DFT results

1. PdNiRb$_2$F$_6$ (Fm-3m): r2SCAN+U density 5.10 g/cm³, energy above competing phases 2 meV/atom
2. ScNi4Sn (F-43m): GGA-PBE density 8.01 g/cm³, energy above competing phases -19 meV/atom, cohesive energy 4.80 eV/atom, states at Fermi level 0.83 per eV per atom
3. TaI$_3$Br (Pm): r2SCAN+rVV10 density 6.10 g/cm³, energy above competing phases 14 meV/atom, cohesive energy 3.49 eV/atom
4. Sr3O2I2 (Pnma): r²SCAN density 3.97 g/cm³, energy above competing phases 68 meV/atom, cohesive energy 4.44 eV/atom